compound & space group & case & functional & remark & result \\
\hline
hexagonal Fe2Ga2S5 & P63/mmc & 2D form, N = 2 layers & HLE17 & not the ground state & net moment 0.89 μB per atom \\
tetragonal Nb2TiMoC4 & I-4m2 & substitutional Ag on the Mo site (Ag_Mo), 1 in every 4 substituted & r2SCAN+rVV10 & - & substitution energy 4.82 eV \\